PET-OMat-S (machine-learned potential) run on AgSbSn [R-3m] (remark: doubtful: it relaxed to a cell whose proportions differ from the given one's by over 8%) finished: volume = 26.7 Å³ per atom